Calculated properties

formula; space group; case; functional; remark; surface energy [J/m²]; experiment
SiC; R-3m, no. 166; (11-20) face, 7.7 Å film; MACE-MPA-0 (machine-learned potential); -; 1.86; SiC (hexagonal, P63mc): mean surface energy 3 J/m²
Cd3SSeTe; Imm2, no. 44; (010) face, 4.4 Å film; DFT-PBE; -; 0.20; -
BaMnCoAs2; I-4m2; (100) surface, 4.0 Å film; DFT-PBE; -; 0.81; -
MgTe; P6_3mc, no. 186; (10-10) face, 11.8 Å film; DFT-PBEsol; -; 0.41; -
PbSi3CGe3; Cm, no. 8; (010) face, 7.7 Å film; MACE-MPA-0 (machine-learned potential); -; 0.64; -
RbMnTe2; I-4m2, no. 119; (100) face, 8.6 Å film; PET-OMat-S (machine-learned potential); -; 0.22; -
rutile GeO2; P4_2/mnm, no. 136; (100) face, 4.5 Å film; DFT (LDA); -; 1.31; -
LiAgF2; I-42d, no. 122; (110) face, 5.5 Å film; PET-OMat-S (machine-learned potential); -; 0.31; -
Ag2CuIn; P3m1, no. 156; (11-20) face, 6.0 Å film; DFT-PBE; doubtful: it includes the strain energy of another functional's geometry; 0.54; -
MgTa2O6; P4_2/mnm, no. 136; (100) face, 9.5 Å film; DFT (LDA); doubtful: it includes the strain energy of another functional's geometry; 1.46; -
ZrTiSi2; Pmn21; (110) surface, 9.7 Å film; DFT (LDA); -; 2.28; -
HfNbO4; Pmmn, no. 59; (010) face, 5.4 Å film; MACE-MPA-0 (machine-learned potential); -; 1.35; -
tetragonal BaO2; I4/mmm, no. 139; (001) face, 10.4 Å film; PET-MAD-S 1.6 (machine-learned potential); -; 0.35; -
Zr2Au; I4/mmm, no. 139; (100) face, 5.0 Å film; rev-vdW-DF2; doubtful: it includes the strain energy of another functional's geometry; 1.93; -
Al2O3; R-3, no. 148; (11-20) face, 9.6 Å film; DFT-PBEsol; -; 1.88; Al2O3 (phase not stated): mean surface energy 0.905 J/m² (face)
Cd2Zn3Se4Te; Imm2; (100) surface, 4.2 Å film; DFT (LDA); doubtful: it includes the strain energy of another functional's geometry; 0.37; -
tetragonal CsO2; I4/mmm; (001) surface, 10.7 Å film; DFT-PBEsol; -; 0.12; -
GdSb; Fm-3m, no. 225; (001) face, 12.2 Å film; DFT (LDA); -; 0.71; -
face-centered tetragonal In; -; (101) face, 13.8 Å film; DFT-PBEsol; doubtful: it includes the strain energy of another functional's geometry; 0.46; In (I4/mmm): mean surface energy 0.63 J/m² (generally measured just below melting point)
chalcopyrite ZnSnP2; I-42d, no. 122; (110) face, 6.0 Å film; DFT-PBEsol; -; 0.84; -
W3Ge2Si4; C2/m, no. 12; (010) face, 4.6 Å film; RPBE; doubtful: it includes the strain energy of another functional's geometry; 1.80; -
Hf4N3; R3m, no. 160; (11-20) face, 8.0 Å film; DFT-PBE; -; 2.31; -
Mg2Cd2Se3Te; P3m1, no. 156; (11-20) face, 8.8 Å film; DFT-PBE; -; 0.26; -
CrN; P-6m2; (11-20) surface, 7.9 Å film; PET-OMat-S (machine-learned potential); -; 2.48; -